Relaxed structures from a DFT study of the reaction Ni(CH2CHCH2)(Cp)* → Ni(Cp)* + CH2CHCH2* on Ni-terminated δ-Ni2Si(100) (axes b < a < c) precovered with 1.9 CH2CHCH2 per nm²

They can include metastable forms and reference structures, such as a clean host or a free molecule. Learned potentials proposed many of the starting structures, and made any amorphous part.

A slab (C6H10Ni48Si24), relaxed in rev-vdW-DF2 with the first 32 atoms held:
88
Lattice="10.2355 0 0 -0.551 10.2207 0 0 0 25" pbc="T T F"
Ni 0.311 1.679 6
Ni 7.85 4.234 6
Ni 5.154 6.789 6
Ni 2.457 9.344 6
Ni 4.737 0.949 6.646
Ni 2.041 3.504 6.646
Ni 9.58 6.059 6.646
Ni 6.883 8.614 6.646
Si 9.008 0.055 6.872
Si 6.311 2.61 6.872
Si 3.615 5.165 6.872
Si 0.918 7.72 6.872
Si 2.542 1.332 7.232
Si -0.155 3.887 7.232
Si 7.384 6.443 7.232
Si 4.687 8.998 7.232
Ni 8.507 2.226 7.459
Ni 5.81 4.782 7.459
Ni 3.114 7.337 7.459
Ni 0.417 9.892 7.459
Ni 6.777 0.401 8.104
Ni 4.081 2.956 8.104
Ni 1.384 5.511 8.104
Ni 8.923 8.067 8.104
Ni 0.762 2.154 8.508
Ni 8.3 4.709 8.508
Ni 5.604 7.264 8.508
Ni 2.907 9.819 8.508
Ni 9.268 0.329 9.154
Ni 6.571 2.884 9.154
Ni 3.874 5.439 9.154
Ni 1.178 7.994 9.154
Si 9.838 6.316 9.319
Si 7.13 8.887 9.332
Si 4.985 1.222 9.352
Si 2.298 3.765 9.364
Si 8.751 2.476 9.765
Si 6.055 5.023 9.787
Si 3.345 7.59 9.78
Si 0.653 10.16 9.752
Ni 7.631 6.699 9.906
Ni 4.91 9.243 9.941
Ni 2.786 1.586 9.972
Ni 0.085 4.13 9.977
Ni 7.149 0.843 10.497
Ni 4.498 3.406 10.523
Ni 9.368 8.538 10.536
Ni 1.842 5.91 10.566
Ni 7.93 4.306 11.045
Ni 5.221 6.831 11.02
Ni 0.405 1.679 11.072
Ni 2.421 9.447 11.063
Ni 4.714 0.947 11.602
Ni 2.006 3.503 11.629
Ni 9.601 6.034 11.562
Ni 6.867 8.566 11.569
Si 0.901 7.694 11.956
Si 8.373 10.215 12.038
Ni 8.472 2.188 12.096
Ni 5.827 4.778 12.21
Si 3.587 5.14 12.207
Ni 3.147 7.374 12.165
Si 6.271 2.553 12.292
Si 7.431 6.429 12.256
Si 4.692 9.028 12.285
Si 2.54 1.356 12.418
Si -0.173 3.858 12.402
Ni 0.332 9.855 12.448
Ni 6.789 0.373 12.87
Ni 4.112 3.005 12.855
Ni 8.923 8.055 12.933
Ni 1.435 5.652 12.956
C 0.936 0.283 14.393
C 2.276 0.899 14.394
C 9.964 3.95 14.375
C 0.14 9.105 14.404
H 0.079 0.946 14.543
H 3.09 0.195 14.617
H 8.909 3.923 14.684
C 0.402 5.239 14.715
H 0.966 8.435 14.66
H 0.262 3.079 14.782
H 9.377 8.785 14.784
H -0.258 6.096 14.88
H 2.357 1.802 15.016
C 1.764 5.373 14.973
H 2.395 4.488 15.101
H 2.16 6.298 15.397
